* Li2HPO4 in P21: HSE06 hybrid DFT theoretical band gap 7.31 eV